DFT results

* monoclinic InCr5Se8 in Cm: DFT-r2SCAN average In Bader charge 0.70 e, average Cr Bader charge 1.25 e, average Se Bader charge -0.87 e
* orthorhombic SrAlSi2 in Pnma: DFT-r2SCAN average Sr Bader charge 1.37 e, average Al Bader charge 1.69 e, average Si Bader charge -1.53 e
* orthorhombic Sc2NbRu3 in Cmmm: DFT-r2SCAN average Sc Bader charge 1.52 e, average Nb Bader charge 1.19 e, average Ru Bader charge -1.41 e
* rhombohedral Y8GeP3S4 in R-3m: DFT-r2SCAN average Y Bader charge 1.80 e, average Ge Bader charge -2.09 e, average P Bader charge -2.00 e, average S Bader charge -1.58 e